Simulation summary

aqueous [Fe(OH)4]⁻, tetrahedral, sextet / ωB97M-V/SMD//B3LYP-D4 with no outer waters / Wiberg bond index (WBI) between Fe and the hydroxo ligand: 0.48